Simulation summary

With DFT-r2SCAN, we obtain for CsLi3Br4 in Pm-3m (remark: doubtful: it includes the strain energy of another functional's geometry) an energy of mixing from LiBr and CsBr in the Fm-3m structure of 314.9 meV/atom.